Relaxed structures from a DFT study of a W vacancy near the interface of h-BN on monolayer WSe2

They can include metastable forms and reference structures, such as a clean host or a free molecule. Learned potentials proposed many of the starting structures, and made any amorphous part.

A periodic cell (B84N84Se32W15, charge -2), relaxed in r2SCAN+rVV10:
215
Lattice="13.1978 0 0 0 11.4296 0 0 0 16.7688" pbc="T T T"
Se 4.397 1.225 1.504
Se 0.993 1.231 1.633
Se 7.659 1.219 1.563
Se 10.9 1.249 1.561
Se 2.698 4.014 1.575
Se 6.027 4.08 1.555
Se 9.297 4.102 1.569
Se 12.573 4.072 1.592
Se 1.059 6.857 1.569
Se 4.36 6.886 1.584
Se 7.666 6.949 1.579
Se 10.965 6.959 1.579
Se 2.717 9.726 1.635
Se 6.002 9.773 1.562
Se 9.339 9.797 1.579
Se 12.704 9.835 1.661
W 5.991 0.264 3.199
W 9.295 0.275 3.24
W 1.031 3.131 3.248
W 4.392 3.071 3.203
W 7.659 3.13 3.227
W 10.907 3.126 3.248
W 2.706 5.913 3.243
W 6.025 5.964 3.236
W 9.314 5.999 3.243
W 12.584 5.969 3.249
W 4.401 8.791 3.242
W 7.67 8.859 3.237
W 12.539 0.401 3.268
W 1.173 8.708 3.263
W 10.981 8.851 3.252
Se 4.238 1.132 4.73
Se 0.938 1.248 4.943
Se 7.62 1.214 4.884
Se 10.87 1.253 4.941
Se 2.72 4 4.895
Se 6.007 4.057 4.892
Se 9.28 4.098 4.911
Se 12.571 4.072 4.907
Se 1.06 6.836 4.933
Se 4.367 6.883 4.899
Se 7.658 6.95 4.899
Se 10.958 6.953 4.916
Se 2.713 9.667 4.932
Se 5.999 9.796 4.896
Se 9.325 9.799 4.906
Se 12.693 9.827 4.862
B 0.318 1.004 8.347
B 6.915 1.003 8.335
B 4.557 1.817 8.322
N 5.972 2.091 8.327
B 2.201 2.634 8.343
B 8.8 2.635 8.349
N 3.616 2.907 8.335
B 6.442 3.452 8.335
N 7.857 3.724 8.344
B 4.086 4.267 8.34
B 8.328 5.085 8.349
N 3.143 5.357 8.349
B 7.857 7.533 8.347
B 5.5 8.351 8.343
N 6.915 8.622 8.344
B 3.142 9.167 8.335
N 4.558 9.438 8.338
B 0.788 9.984 8.349
B 7.386 9.984 8.345
B 5.028 10.799 8.331
N 6.444 11.072 8.339
B 2.672 0.186 8.358
B 9.272 0.186 8.37
N 4.087 0.457 8.352
N 10.686 0.457 8.377
N 1.732 1.275 8.375
N 8.33 1.275 8.369
B 11.158 1.819 8.359
N 12.57 2.092 8.364
N 10.214 2.908 8.358
B 13.042 3.451 8.36
N 1.258 3.723 8.352
B 10.686 4.269 8.361
N 5.5 4.541 8.364
N 12.099 4.541 8.388
B 1.729 5.084 8.354
N 9.743 5.358 8.358
B 5.971 5.901 8.364
B 12.571 5.901 8.384
N 0.787 6.172 8.386
N 7.386 6.172 8.368
B 3.615 6.718 8.35
B 10.215 6.718 8.357
N 5.03 6.99 8.371
N 11.629 6.99 8.385
B 1.259 7.533 8.356
N 2.672 7.805 8.355
N 9.272 7.806 8.35
B 12.101 8.35 8.355
N 0.316 8.622 8.354
B 9.743 9.168 8.351
N 11.157 9.439 8.351
N 2.2 10.256 8.372
N 8.799 10.256 8.374
B 11.63 10.8 8.352
N 13.043 11.073 8.354
N 2.673 0.189 11.623
N 9.272 0.189 11.623
B 4.087 0.461 11.619
B 10.686 0.461 11.627
N 0.316 1.005 11.63
N 6.915 1.005 11.615
B 1.73 1.277 11.626
B 8.329 1.277 11.619
N 4.558 1.822 11.615
N 11.157 1.822 11.628
B 5.972 2.094 11.615
B 12.571 2.094 11.63
N 2.201 2.638 11.624
N 8.8 2.638 11.62
B 3.615 2.91 11.619
B 10.214 2.91 11.625
N 6.444 3.455 11.615
N 13.043 3.455 11.63
B 1.259 3.727 11.628
B 7.857 3.727 11.618
N 4.087 4.271 11.619
N 10.686 4.271 11.628
B 5.501 4.543 11.618
B 12.1 4.543 11.63
N 1.73 5.087 11.628
N 8.329 5.087 11.621
B 3.144 5.36 11.624
B 9.743 5.36 11.625
N 5.972 5.904 11.619
N 12.571 5.904 11.631
B 0.788 6.176 11.63
B 7.386 6.176 11.62
N 3.615 6.72 11.624
N 10.214 6.72 11.628
B 5.029 6.993 11.621
B 11.629 6.993 11.63
N 1.259 7.537 11.63
N 7.858 7.537 11.622
B 2.673 7.809 11.627
B 9.272 7.809 11.625
N 5.501 8.353 11.62
N 12.1 8.353 11.632
B 0.316 8.626 11.631
B 6.915 8.625 11.62
N 3.144 9.17 11.625
N 9.743 9.169 11.626
B 4.558 9.442 11.621
B 11.157 9.442 11.63
N 0.787 9.986 11.63
N 7.386 9.986 11.619
B 2.202 10.258 11.627
B 8.8 10.258 11.623
N 5.029 10.802 11.617
N 11.628 10.802 11.63
B 6.443 11.075 11.617
B 13.043 11.075 11.63
B 2.678 0.186 14.886
B 9.277 0.186 14.876
N 4.091 0.456 14.866
N 10.69 0.457 14.884
B 0.323 1.003 14.919
B 6.919 1.004 14.883
N 1.736 1.275 14.883
N 8.335 1.275 14.86
B 4.563 1.817 14.9
B 11.163 1.818 14.903
N 5.978 2.091 14.877
N 12.575 2.091 14.907
B 2.207 2.634 14.906
B 8.805 2.635 14.888
N 3.62 2.907 14.896
N 10.219 2.908 14.895
B 6.447 3.451 14.884
B 13.047 3.451 14.905
N 1.263 3.723 14.905
N 7.862 3.724 14.887
B 4.091 4.267 14.894
B 10.691 4.268 14.896
N 5.504 4.541 14.863
N 12.104 4.541 14.876
B 1.734 5.084 14.902
B 8.333 5.084 14.893
N 3.148 5.357 14.899
N 9.748 5.358 14.894
B 5.976 5.9 14.873
B 12.576 5.901 14.881
N 0.791 6.172 14.88
N 7.391 6.172 14.873
B 3.62 6.718 14.901
B 10.22 6.718 14.899
N 5.035 6.99 14.874
N 11.634 6.99 14.879
B 1.264 7.533 14.91
B 7.862 7.533 14.898
N 2.677 7.805 14.908
N 9.276 7.806 14.902
B 5.504 8.351 14.899
B 12.106 8.35 14.911
N 0.321 8.622 14.915
N 6.92 8.622 14.896
B 3.147 9.167 14.917
B 9.747 9.168 14.904
N 4.562 9.438 14.903
N 11.162 9.438 14.913
B 0.793 9.984 14.918
B 7.39 9.984 14.893
N 2.205 10.256 14.886
N 8.804 10.256 14.873
B 5.033 10.8 14.896
B 11.634 10.8 14.914
N 6.448 11.072 14.888
N 13.047 11.072 14.916

A periodic cell (B84N84Se32W15, charge -1, net moment 1 μB), relaxed in r2SCAN+rVV10:
215
Lattice="13.1978 0 0 0 11.4296 0 0 0 16.7688" pbc="T T T"
Se 0.969 1.195 1.432
Se 10.954 1.16 1.544
Se 12.607 4.03 1.526
Se 4.41 1.184 1.643
Se 7.695 1.155 1.58
Se 2.757 3.946 1.569
Se 6.105 4.034 1.569
Se 9.34 4.03 1.563
Se 1.104 6.831 1.574
Se 4.397 6.818 1.586
Se 7.686 6.898 1.588
Se 10.982 6.877 1.567
Se 9.326 9.721 1.58
Se 12.672 9.702 1.566
Se 2.76 9.754 1.72
Se 5.972 9.755 1.668
W 9.349 0.2 3.237
W 12.636 0.21 3.167
W 1.021 3.015 3.176
W 4.482 3.053 3.209
W 7.724 3.059 3.246
W 10.992 3.067 3.211
W 2.747 5.856 3.239
W 9.343 5.928 3.24
W 12.629 5.898 3.224
W 10.999 8.778 3.233
W 6.091 0.266 3.317
W 6.067 5.904 3.256
W 1.105 8.711 3.264
W 4.33 8.67 3.301
W 7.685 8.782 3.268
Se 1.213 1.082 4.691
Se 2.739 3.902 4.847
Se 4.498 1.167 4.938
Se 7.772 1.175 4.937
Se 11.024 1.157 4.872
Se 6.084 3.999 4.92
Se 9.368 4.022 4.902
Se 12.638 3.994 4.882
Se 1.087 6.795 4.908
Se 4.389 6.761 4.941
Se 7.702 6.876 4.922
Se 10.999 6.873 4.897
Se 6.003 9.729 4.925
Se 9.357 9.729 4.911
Se 12.669 9.742 4.876
Se 2.738 9.566 4.996
B 0.308 1.017 8.32
N 1.721 1.29 8.347
B 4.548 1.832 8.349
B 11.148 1.833 8.332
N 12.561 2.106 8.316
B 2.192 2.649 8.33
N 3.606 2.921 8.341
N 10.205 2.922 8.339
B 13.032 3.466 8.327
N 1.248 3.738 8.327
B 4.076 4.282 8.349
B 10.676 4.283 8.341
B 1.72 5.099 8.344
N 3.134 5.371 8.347
N 9.733 5.372 8.345
N 9.262 7.821 8.349
B 12.091 8.365 8.346
N 0.307 8.636 8.345
B 9.733 9.182 8.35
N 11.147 9.453 8.338
B 0.779 9.998 8.342
B 11.62 10.814 8.333
N 13.033 11.086 8.326
B 2.663 0.2 8.362
B 9.262 0.201 8.371
N 4.077 0.472 8.376
N 10.676 0.472 8.354
B 6.905 1.018 8.367
N 8.32 1.29 8.383
N 5.963 2.106 8.363
B 8.791 2.65 8.356
B 6.433 3.466 8.36
N 7.848 3.739 8.353
N 5.49 4.556 8.374
N 12.089 4.556 8.353
B 8.319 5.099 8.355
B 5.962 5.916 8.381
B 12.562 5.916 8.365
N 0.777 6.187 8.37
N 7.376 6.187 8.38
B 3.605 6.733 8.366
B 10.206 6.733 8.351
N 5.02 7.005 8.388
N 11.619 7.005 8.37
B 1.25 7.548 8.358
B 7.847 7.548 8.361
N 2.663 7.819 8.37
B 5.49 8.365 8.369
N 6.905 8.637 8.363
B 3.133 9.181 8.357
N 4.548 9.453 8.364
B 7.376 9.998 8.363
N 2.19 10.271 8.376
N 8.79 10.271 8.374
B 5.018 10.814 8.362
N 6.434 11.087 8.362
N 2.659 0.208 11.623
N 9.258 0.208 11.623
B 4.073 0.481 11.63
B 10.672 0.481 11.615
N 0.303 1.025 11.608
N 6.901 1.025 11.632
B 1.717 1.297 11.615
B 8.315 1.297 11.626
N 4.545 1.841 11.629
N 11.144 1.841 11.609
B 5.958 2.113 11.631
B 12.558 2.113 11.607
N 2.188 2.658 11.615
N 8.787 2.658 11.622
B 3.602 2.93 11.624
B 10.201 2.93 11.614
N 6.43 3.474 11.631
N 13.029 3.474 11.607
B 1.246 3.746 11.612
B 7.844 3.746 11.627
N 4.073 4.29 11.628
N 10.672 4.29 11.613
B 5.487 4.563 11.632
B 12.087 4.563 11.611
N 1.717 5.107 11.619
N 8.316 5.107 11.627
B 3.131 5.379 11.627
B 9.73 5.379 11.621
N 5.959 5.923 11.635
N 12.558 5.923 11.615
B 0.774 6.196 11.619
B 7.373 6.195 11.632
N 3.602 6.74 11.634
N 10.201 6.74 11.622
B 5.016 7.012 11.637
B 11.615 7.012 11.619
N 1.245 7.556 11.625
N 7.844 7.556 11.633
B 2.659 7.829 11.631
B 9.258 7.828 11.627
N 5.487 8.373 11.64
N 12.086 8.373 11.619
B 0.303 8.645 11.622
B 6.901 8.645 11.637
N 3.131 9.189 11.635
N 9.73 9.189 11.625
B 4.545 9.461 11.638
B 11.144 9.461 11.62
N 0.774 10.005 11.62
N 7.373 10.005 11.635
B 2.188 10.278 11.626
B 8.787 10.277 11.628
N 5.016 10.822 11.637
N 11.615 10.822 11.614
B 6.43 11.094 11.635
B 13.029 11.094 11.614
B 2.661 0.208 14.884
B 9.261 0.209 14.875
N 4.075 0.479 14.894
N 10.674 0.48 14.862
B 0.306 1.026 14.881
B 6.904 1.025 14.909
N 1.72 1.297 14.851
N 8.319 1.297 14.878
B 4.547 1.839 14.911
B 11.147 1.841 14.871
N 5.962 2.114 14.911
N 12.559 2.114 14.862
B 2.19 2.655 14.883
B 8.79 2.657 14.891
N 3.605 2.929 14.899
N 10.204 2.93 14.881
B 6.431 3.474 14.905
B 13.031 3.473 14.869
N 1.247 3.745 14.884
N 7.846 3.746 14.902
B 4.075 4.289 14.904
B 10.675 4.291 14.877
N 5.489 4.563 14.891
N 12.088 4.563 14.852
B 1.718 5.106 14.892
B 8.318 5.107 14.898
N 3.132 5.379 14.907
N 9.732 5.38 14.892
B 5.96 5.923 14.892
B 12.56 5.923 14.862
N 0.776 6.194 14.872
N 7.375 6.195 14.889
B 3.604 6.74 14.912
B 10.204 6.74 14.89
N 5.019 7.012 14.896
N 11.618 7.012 14.865
B 1.248 7.555 14.902
B 7.846 7.556 14.91
N 2.661 7.828 14.921
N 9.261 7.828 14.906
B 5.489 8.373 14.923
B 12.089 8.372 14.89
N 0.305 8.644 14.899
N 6.904 8.644 14.924
B 3.131 9.19 14.928
B 9.732 9.19 14.9
N 4.547 9.461 14.932
N 11.146 9.461 14.897
B 0.777 10.006 14.901
B 7.375 10.006 14.917
N 2.189 10.278 14.894
N 8.789 10.278 14.886
B 5.017 10.822 14.925
B 11.618 10.822 14.887
N 6.433 11.094 14.924
N 13.031 11.094 14.889

A periodic cell (B84N84Se32W15), relaxed in r2SCAN+rVV10:
215
Lattice="13.1978 0 0 0 11.4296 0 0 0 16.7688" pbc="T T T"
Se 0.894 1.26 1.408
Se 10.897 1.2 1.536
Se 2.712 3.999 1.548
Se 12.542 4.08 1.525
Se 7.633 1.188 1.586
Se 6.044 4.071 1.564
Se 9.283 4.067 1.562
Se 1.04 6.853 1.564
Se 4.333 6.899 1.596
Se 7.634 6.94 1.587
Se 10.93 6.915 1.566
Se 9.27 9.756 1.579
Se 12.612 9.754 1.568
Se 4.331 1.187 1.667
Se 2.654 9.83 1.734
Se 5.913 9.792 1.681
W 0.985 3.05 3.132
W 9.296 0.234 3.237
W 12.562 0.266 3.188
W 4.426 3.082 3.214
W 7.665 3.099 3.245
W 10.934 3.1 3.208
W 2.688 5.901 3.235
W 6.009 5.949 3.248
W 12.574 5.943 3.232
W 9.291 5.966 3.24
W 1.06 8.734 3.234
W 10.943 8.812 3.233
W 6.026 0.296 3.327
W 4.293 8.734 3.347
W 7.631 8.823 3.274
Se 1.15 1.075 4.683
Se 2.678 3.936 4.833
Se 7.715 1.215 4.938
Se 10.95 1.201 4.88
Se 6.029 4.046 4.916
Se 12.601 4.013 4.868
Se 9.314 4.059 4.902
Se 1.04 6.844 4.915
Se 4.336 6.791 4.941
Se 7.647 6.91 4.92
Se 10.943 6.91 4.905
Se 9.309 9.766 4.916
Se 12.626 9.777 4.866
Se 4.443 1.23 4.961
Se 2.701 9.607 5.002
Se 5.971 9.765 4.958
N 10.694 0.461 8.345
B 0.326 1.006 8.315
N 1.739 1.279 8.337
B 11.166 1.822 8.326
N 12.579 2.095 8.305
B 2.21 2.638 8.326
N 3.624 2.911 8.336
N 10.223 2.911 8.329
B 13.051 3.455 8.32
N 1.267 3.727 8.317
N 7.866 3.728 8.348
B 4.095 4.271 8.348
B 10.694 4.272 8.335
N 12.107 4.545 8.341
B 1.738 5.088 8.338
N 3.152 5.361 8.34
N 9.751 5.361 8.339
B 10.224 6.722 8.348
N 9.28 7.81 8.346
B 12.109 8.354 8.342
N 0.325 8.626 8.338
N 11.165 9.442 8.331
B 0.797 9.987 8.343
B 11.638 10.803 8.33
N 13.051 11.076 8.319
B 2.681 0.19 8.364
B 9.28 0.19 8.37
N 4.095 0.461 8.377
B 6.923 1.007 8.37
N 8.339 1.279 8.377
B 4.567 1.821 8.352
N 5.981 2.095 8.362
B 8.809 2.639 8.351
B 6.451 3.455 8.362
N 5.509 4.545 8.372
B 8.337 5.088 8.353
B 5.98 5.905 8.381
B 12.58 5.905 8.357
N 0.795 6.176 8.359
N 7.394 6.176 8.376
B 3.624 6.722 8.364
N 5.039 6.993 8.383
N 11.638 6.994 8.36
B 1.268 7.537 8.354
B 7.866 7.537 8.362
N 2.681 7.809 8.364
B 5.508 8.354 8.371
N 6.923 8.626 8.363
B 3.151 9.171 8.365
B 9.751 9.171 8.351
N 4.566 9.442 8.366
B 7.394 9.987 8.369
N 2.209 10.26 8.377
N 8.808 10.26 8.375
B 5.037 10.803 8.369
N 6.452 11.076 8.366
N 2.675 0.197 11.624
N 9.274 0.197 11.623
B 4.089 0.469 11.632
B 10.689 0.469 11.613
N 0.319 1.014 11.604
N 6.918 1.014 11.635
B 1.733 1.286 11.613
B 8.332 1.286 11.627
N 4.561 1.83 11.631
N 11.16 1.83 11.605
B 5.975 2.102 11.633
B 12.574 2.102 11.603
N 2.204 2.646 11.613
N 8.803 2.646 11.621
B 3.618 2.918 11.624
B 10.217 2.918 11.611
N 6.446 3.463 11.633
N 13.045 3.463 11.602
B 1.262 3.735 11.609
B 7.86 3.735 11.627
N 4.09 4.279 11.628
N 10.688 4.279 11.61
B 5.503 4.551 11.633
B 12.103 4.551 11.607
N 1.733 5.096 11.616
N 8.332 5.095 11.627
B 3.147 5.368 11.626
B 9.746 5.368 11.619
N 5.975 5.912 11.637
N 12.574 5.912 11.611
B 0.79 6.184 11.617
B 7.389 6.184 11.634
N 3.618 6.728 11.635
N 10.217 6.728 11.62
B 5.032 7.001 11.639
B 11.631 7.001 11.616
N 1.262 7.545 11.624
N 7.86 7.545 11.636
B 2.676 7.817 11.632
B 9.274 7.817 11.628
N 5.504 8.361 11.644
N 12.103 8.361 11.618
B 0.319 8.634 11.62
B 6.918 8.633 11.64
N 3.147 9.178 11.637
N 9.746 9.177 11.625
B 4.561 9.45 11.641
B 11.16 9.45 11.618
N 0.79 9.994 11.62
N 7.389 9.994 11.639
B 2.204 10.266 11.627
B 8.803 10.266 11.63
N 5.032 10.81 11.641
N 11.631 10.81 11.612
B 6.446 11.083 11.639
B 13.046 11.083 11.611
N 12.101 4.552 14.85
B 2.675 0.197 14.885
B 9.274 0.197 14.878
N 4.089 0.468 14.902
N 10.688 0.469 14.865
B 0.319 1.015 14.871
B 6.917 1.014 14.915
N 1.733 1.286 14.855
N 8.332 1.286 14.889
B 4.56 1.829 14.914
B 11.16 1.83 14.866
N 5.974 2.102 14.921
N 12.572 2.103 14.855
B 2.203 2.645 14.882
B 8.803 2.646 14.894
N 3.618 2.918 14.904
N 10.217 2.919 14.883
B 6.445 3.463 14.907
B 13.044 3.462 14.861
N 1.26 3.734 14.883
N 7.859 3.735 14.908
B 4.088 4.278 14.903
B 10.688 4.28 14.874
N 5.502 4.552 14.894
B 1.731 5.095 14.89
B 8.331 5.096 14.9
N 3.146 5.368 14.91
N 9.745 5.369 14.894
B 5.974 5.912 14.897
B 12.573 5.912 14.86
N 0.789 6.183 14.876
N 7.388 6.184 14.898
B 3.617 6.729 14.916
B 10.217 6.729 14.89
N 5.032 7.001 14.908
N 11.631 7.001 14.871
B 1.261 7.544 14.904
B 7.859 7.545 14.915
N 2.674 7.817 14.929
N 9.274 7.817 14.911
B 5.502 8.362 14.931
B 12.102 8.361 14.893
N 0.318 8.633 14.906
N 6.917 8.633 14.936
B 3.145 9.179 14.929
B 9.745 9.178 14.9
N 4.56 9.45 14.941
N 11.159 9.45 14.901
B 0.79 9.995 14.9
B 7.388 9.995 14.922
N 2.203 10.267 14.899
N 8.802 10.267 14.891
B 5.03 10.811 14.931
B 11.631 10.811 14.884
N 6.446 11.083 14.934
N 13.045 11.083 14.886

A periodic cell (B84N84Se32W15, charge +1, net moment 1 μB), relaxed in r2SCAN+rVV10:
215
Lattice="13.1978 0 0 0 11.4296 0 0 0 16.7688" pbc="T T T"
Se 10.984 1.116 1.542
Se 1.052 1.162 1.525
Se 12.616 3.984 1.533
Se 7.718 1.106 1.563
Se 2.773 3.92 1.57
Se 6.106 3.968 1.552
Se 9.359 3.975 1.567
Se 1.104 6.754 1.56
Se 4.403 6.797 1.577
Se 7.708 6.841 1.576
Se 11.005 6.827 1.568
Se 5.998 9.689 1.638
Se 9.35 9.67 1.574
Se 12.682 9.678 1.571
Se 4.378 1.085 1.677
Se 2.727 9.664 1.663
W 9.363 0.148 3.235
W 12.626 0.18 3.217
W 1.045 3.014 3.188
W 4.492 3.027 3.238
W 7.725 3.004 3.24
W 11.011 3.009 3.224
W 2.76 5.827 3.24
W 6.075 5.853 3.238
W 9.362 5.879 3.239
W 12.646 5.852 3.239
W 1.134 8.642 3.216
W 11.018 8.727 3.234
W 6.101 0.193 3.272
W 4.377 8.637 3.317
W 7.701 8.734 3.257
Se 1.192 1.029 4.735
Se 4.448 1.141 4.89
Se 7.752 1.119 4.932
Se 11.006 1.114 4.902
Se 2.754 3.89 4.871
Se 12.648 3.945 4.907
Se 6.109 3.965 4.926
Se 9.373 3.97 4.902
Se 4.417 6.718 4.936
Se 1.112 6.772 4.918
Se 7.713 6.825 4.911
Se 11.009 6.826 4.91
Se 2.791 9.553 4.947
Se 6.04 9.685 4.93
Se 9.372 9.676 4.91
Se 12.702 9.685 4.872
B 2.661 0.208 8.347
N 10.674 0.479 8.346
B 0.305 1.024 8.316
N 1.719 1.297 8.329
B 4.546 1.84 8.339
B 11.145 1.84 8.334
N 5.961 2.113 8.338
N 12.559 2.113 8.309
B 2.19 2.656 8.324
B 8.789 2.657 8.35
N 3.604 2.929 8.324
N 10.203 2.929 8.332
B 6.431 3.474 8.349
B 13.03 3.474 8.327
N 1.246 3.746 8.316
N 7.846 3.746 8.339
B 4.075 4.29 8.34
B 10.674 4.29 8.339
N 12.087 4.563 8.344
B 1.718 5.106 8.338
B 8.317 5.107 8.35
N 3.132 5.379 8.331
N 9.731 5.379 8.335
B 10.203 6.74 8.349
N 2.661 7.827 8.348
N 9.26 7.828 8.339
B 12.088 8.372 8.343
N 0.305 8.644 8.332
N 6.903 8.644 8.348
B 3.131 9.189 8.348
B 9.731 9.189 8.346
N 4.546 9.46 8.344
N 11.145 9.46 8.326
B 0.776 10.005 8.333
B 5.017 10.821 8.348
B 11.617 10.821 8.33
N 6.432 11.094 8.342
N 13.03 11.094 8.313
B 9.26 0.208 8.364
N 4.075 0.479 8.351
B 6.903 1.025 8.354
N 8.318 1.297 8.366
N 5.488 4.563 8.356
B 5.96 5.923 8.372
B 12.559 5.923 8.361
N 0.775 6.194 8.357
N 7.374 6.194 8.367
B 3.604 6.74 8.355
N 5.018 7.012 8.37
N 11.617 7.012 8.361
B 1.247 7.555 8.351
B 7.846 7.555 8.356
B 5.489 8.372 8.359
B 7.374 10.005 8.354
N 2.189 10.278 8.35
N 8.788 10.278 8.359
N 2.658 0.215 11.623
N 9.257 0.215 11.623
B 4.072 0.487 11.628
B 10.671 0.487 11.617
N 0.301 1.031 11.613
N 6.9 1.031 11.63
B 1.715 1.303 11.617
B 8.314 1.304 11.625
N 4.543 1.848 11.628
N 11.142 1.848 11.614
B 5.957 2.12 11.629
B 12.556 2.12 11.612
N 2.187 2.664 11.618
N 8.786 2.664 11.623
B 3.601 2.936 11.624
B 10.2 2.936 11.617
N 6.429 3.481 11.629
N 13.028 3.481 11.612
B 1.244 3.753 11.616
B 7.843 3.753 11.626
N 4.072 4.297 11.627
N 10.671 4.297 11.617
B 5.486 4.569 11.629
B 12.085 4.569 11.615
N 1.715 5.113 11.62
N 8.314 5.113 11.626
B 3.129 5.386 11.625
B 9.728 5.386 11.622
N 5.958 5.93 11.632
N 12.556 5.93 11.617
B 0.773 6.202 11.62
B 7.371 6.202 11.63
N 3.601 6.746 11.63
N 10.2 6.746 11.622
B 5.015 7.018 11.633
B 11.614 7.018 11.62
N 1.244 7.563 11.624
N 7.843 7.563 11.63
B 2.658 7.835 11.628
B 9.257 7.835 11.626
N 5.486 8.379 11.635
N 12.085 8.379 11.62
B 0.301 8.651 11.621
B 6.9 8.651 11.633
N 3.129 9.195 11.63
N 9.728 9.195 11.624
B 4.543 9.468 11.633
B 11.142 9.468 11.62
N 0.773 10.012 11.62
N 7.371 10.012 11.632
B 2.187 10.284 11.624
B 8.786 10.284 11.627
N 5.015 10.828 11.633
N 11.614 10.828 11.617
B 6.429 11.1 11.632
B 13.028 11.1 11.616
B 2.66 0.213 14.897
B 9.259 0.214 14.882
N 4.074 0.485 14.913
N 10.673 0.485 14.88
B 0.304 1.03 14.894
B 6.903 1.03 14.914
N 1.718 1.302 14.884
N 8.317 1.303 14.891
B 4.545 1.845 14.918
B 11.145 1.846 14.885
N 5.96 2.119 14.929
N 12.558 2.119 14.895
B 2.189 2.662 14.899
B 8.788 2.663 14.897
N 3.603 2.935 14.918
N 10.202 2.935 14.898
B 6.431 3.479 14.91
B 13.029 3.479 14.887
N 1.246 3.751 14.907
N 7.845 3.751 14.914
B 4.074 4.295 14.911
B 10.673 4.296 14.889
N 5.488 4.568 14.904
N 12.086 4.568 14.876
B 1.717 5.112 14.9
B 8.316 5.112 14.901
N 3.131 5.384 14.92
N 9.73 5.385 14.905
B 5.96 5.929 14.894
B 12.558 5.929 14.871
N 0.774 6.2 14.884
N 7.373 6.2 14.895
B 3.603 6.745 14.912
B 10.203 6.745 14.894
N 5.018 7.018 14.904
N 11.617 7.018 14.877
B 1.246 7.561 14.902
B 7.845 7.561 14.908
N 2.66 7.833 14.926
N 9.259 7.834 14.913
B 5.488 8.378 14.921
B 12.088 8.378 14.895
N 0.304 8.649 14.91
N 6.903 8.65 14.929
B 3.131 9.195 14.925
B 9.73 9.194 14.902
N 4.545 9.466 14.937
N 11.144 9.466 14.91
B 0.775 10.011 14.907
B 7.374 10.011 14.918
N 2.188 10.283 14.907
N 8.787 10.283 14.897
B 5.016 10.827 14.928
B 11.616 10.827 14.896
N 6.431 11.1 14.935
N 13.03 11.1 14.908
